Computed values

[r2SCAN+rVV10] Cu (single atom) / free-standing pristine 1L 1T-HfSe2, as adsorbed (remark: the spin state depends on the k-mesh): atomic moment of copper by Hirshfeld analysis = 0.02 μ_B, total spin moment of the cell = 1 μ_B
[r2SCAN+rVV10] single Cu atom on unsupported pristine single-layer graphene at 6% equibiaxial tensile strain, at the top of the penetration barrier (remark: the spin state depends on the k-mesh): atomic moment of copper by Hirshfeld analysis = 0.00 μ_B, total spin moment of the cell = 0 μ_B
[r2SCAN+rVV10] Cu adatom on free-standing 1H-MoSe2 monolayer with a MoSe_6 vacancy, one Mo removed with all six nearest Se, as adsorbed (remark: the spin state depends on the k-mesh): atomic moment of copper by Hirshfeld analysis = 0.01 μ_B, total spin moment of the cell = 1 μ_B